First-principles data

formula & space group & theory & formation energy [eV/atom] \\
\hline
Zn$_2$Pt$_2$Rh$_2$VNb & C222 & r²SCAN+D3(BJ)-ATM & -0.59 \\
In$_2$MgCl$_4$ & C2/m & optPBE-vdW & -1.51 \\